trigonal Cd2H8KRb3 (P-3m1); r²SCAN; average Rb Bader charge 0.82 e; average K Bader charge 0.78 e; average Cd Bader charge 0.53 e; average H Bader charge -0.54 e
orthorhombic Co5NiPt6 (Immm); r²SCAN; average Co Bader charge 0.59 e; average Ni Bader charge 0.37 e; average Pt Bader charge -0.56 e
orthorhombic HgPuRbSe3 (Cmcm); r2SCAN+rVV10; average Rb Bader charge 0.82 e; average Hg Bader charge 0.22 e; average Pu Bader charge 1.72 e; average Se Bader charge -0.92 e
monoclinic BrHg4 (C2/m); r2SCAN+rVV10; average Hg Bader charge 0.13 e; average Br Bader charge -0.53 e
tetragonal BaSe4SnTl2 (I-42m); r2SCAN+rVV10; average Tl Bader charge 0.52 e; average Ba Bader charge 1.46 e; average Sn Bader charge 1.22 e; average Se Bader charge -0.93 e
tetragonal Fe2Ge2Sc (I4/mmm); r²SCAN; average Sc Bader charge 1.57 e; average Fe Bader charge 0.18 e; average Ge Bader charge -0.97 e
Dy2Ni3B6 (Cmmm); r²SCAN; average Dy Bader charge 1.72 e; average Ni Bader charge -0.13 e; average B Bader charge -0.51 e
trigonal AgMg6Rh2 (P-3m1); r²SCAN; average Mg Bader charge 1.48 e; average Rh Bader charge -3.66 e; average Ag Bader charge -1.54 e
orthorhombic B4V3Zr (Pmm2); r²SCAN; average Zr Bader charge 1.40 e; average V Bader charge 1.01 e; average B Bader charge -1.11 e
MnNi9Sb2 (P4/mmm); r²SCAN; average Mn Bader charge 0.70 e; average Ni Bader charge -0.15 e; average Sb Bader charge 0.32 e
rhombohedral Ca4Ga2Mg (R-3m); r²SCAN; average Ca Bader charge 1.25 e; average Mg Bader charge 0.33 e; average Ga Bader charge -2.67 e
rhombohedral AgCl6Na2Y (R3); r2SCAN+rVV10; average Na Bader charge 0.88 e; average Ag Bader charge 0.65 e; average Y Bader charge 2.18 e; average Cl Bader charge -0.77 e
rhombohedral Ba8Rh3Se (R-3m); r2SCAN+rVV10; average Ba Bader charge 0.88 e; average Rh Bader charge -1.76 e; average Se Bader charge -1.45 e
C7H9NOS (P21/c); r2SCAN+rVV10; average C Bader charge -0.05 e; average H Bader charge 0.14 e; average O Bader charge -1.35 e; average N Bader charge -1.40 e; average S Bader charge 1.82 e
antiperovskite CTlY3; r²SCAN; average Y Bader charge 1.62 e; average Tl Bader charge -2.46 e; average C Bader charge -2.41 e
trigonal Sb4SnTe7 (P-3m1); r2SCAN+rVV10; average Sn Bader charge 0.68 e; average Sb Bader charge 0.60 e; average Te Bader charge -0.44 e
monoclinic I7In4Y (C2/m); r2SCAN+rVV10; average Y Bader charge 1.95 e; average In Bader charge 0.65 e; average I Bader charge -0.65 e
βII-FeLi2O4Si; r2SCAN+U; average Li Bader charge 0.89 e; average Fe Bader charge 1.42 e; average Si Bader charge 3.30 e; average O Bader charge -1.63 e
triclinic BrGaH4 (P1); r2SCAN+rVV10; average Ga Bader charge 0.65 e; average H Bader charge -0.01 e; average Br Bader charge -0.62 e
orthorhombic Mo2Nb3W3 (Immm); r²SCAN; average Nb Bader charge 0.60 e; average W Bader charge -0.46 e; average Mo Bader charge -0.21 e
Tl2NpF6 (Cmcm); r2SCAN+U; average Tl Bader charge 0.89 e; average Np Bader charge 2.83 e; average F Bader charge -0.77 e
orthorhombic AlFeGa2Ir2Ti3 (Amm2); r²SCAN; average Ti Bader charge 1.44 e; average Fe Bader charge -1.22 e; average Ir Bader charge -2.16 e; average Ga Bader charge -0.15 e; average Al Bader charge 1.52 e
rhombohedral B2CsF8Rb (R-3m); r²SCAN; average Cs Bader charge 0.96 e; average Rb Bader charge 0.94 e; average B Bader charge 2.52 e; average F Bader charge -0.87 e
monoclinic AlFeO5P (P21/c); r2SCAN+U; average Fe Bader charge 1.52 e; average Al Bader charge 2.59 e; average P Bader charge 3.91 e; average O Bader charge -1.60 e
orthorhombic AsCaSbSrZn (Cmc21); r2SCAN+rVV10; average Sr Bader charge 1.42 e; average Ca Bader charge 1.39 e; average Zn Bader charge 0.27 e; average Sb Bader charge -1.53 e; average As Bader charge -1.56 e
orthorhombic FInNa2O2 (Pmmn); r²SCAN; average Na Bader charge 0.88 e; average In Bader charge 1.87 e; average O Bader charge -1.37 e; average F Bader charge -0.89 e
monoclinic Ag2MgY8 (C2/m); r²SCAN; average Y Bader charge 0.98 e; average Mg Bader charge -2.25 e; average Ag Bader charge -2.80 e
orthorhombic La5NiSn2 (Pbam); r²SCAN; average La Bader charge 1.13 e; average Ni Bader charge -1.80 e; average Sn Bader charge -1.91 e
monoclinic Cl4Zr (P2/c); r2SCAN+rVV10; average Zr Bader charge 2.41 e; average Cl Bader charge -0.60 e
monoclinic HfSc2 (Cm); r²SCAN; average Sc Bader charge 0.69 e; average Hf Bader charge -1.37 e
LaScPt2 (Amm2); r²SCAN; average La Bader charge 1.49 e; average Sc Bader charge 1.66 e; average Pt Bader charge -1.58 e
CeCrB4 (Pbam); r²SCAN; average Ce Bader charge 1.55 e; average Cr Bader charge 0.89 e; average B Bader charge -0.61 e